We ran DFT (PBEsol) on magnesium diffusion along the Σ5 (210)[001] symmetric tilt grain boundary in fcc aluminum (remark: the same calculation in r2SCAN missed its lab check) and found that its energy change on segregation from the lowest-energy site in bulk Al (negative if energetically favourable) is -0.34 eV.